compound; system; method; remark; result
aqueous species Fe(CN)(H2O)5⁺; "octahedral, quintet, ligand bound by 1 C; ligand, in any protonation state: cyanide"; ωB97M-V/SMD//B3LYP-D4 with 12 explicit outer waters; -; total IAO charge of the explicit outer hydration shell 0.30 e
amorphous SiO2 surface with OH at an areal density of 4.1 nm⁻²; "O atom (in a molecule with no bond to the surface; bonded to H and C; donating an H bond to O) of intact adsorbed CF3COOH, coverage 0.69 × 10¹⁴ cm⁻²"; r2SCAN ΔSCF on r2SCAN+rVV10 geometries; "its lab check passed, but had no case like this; one small patch, and a learned potential made the glass; the surface is metastable, as it has a lower form"; "O 1s binding energy (referenced to the vacuum level of the adsorbate-free surface, calibrated to one measured line) 540.12 eV; XPS chemical shift of O 1s from the substrate component 1.91 eV; initial-state contribution to the O 1s core-level shift relative to the substrate peak 1.48 eV; O 1s core-level shift from the substrate line (final-state part only) 0.43 eV"
wurtzite GaN co-doped with Zn (4.17% of cation sites) and Si (4.17% of cation sites); stress-free, Ga44Zn2Si2N48 SQS supercell, one configuration; r2SCAN+rVV10; -; "effective coordination number of gallium 4.0; average bond length lav of Ga 1.942 Å; effective coordination number of zinc 4.0; average bond length lav of Zn 2.015 Å; effective coordination number of silicon 4.0; average bond length lav of Si 1.776 Å"
V_O defect in the interface region of a-SiO2 on a-InGaZnO4, interface model 2; in the amorphous SiO2, 0.4 Å away from interface 1; r²SCAN; "one site in one model; includes a wider rearrangement of the stack; the same calculation in HSE06 missed its lab check"; (+2/0) charge transition level above the VBM of amorphous InGaZnO4 0.74 eV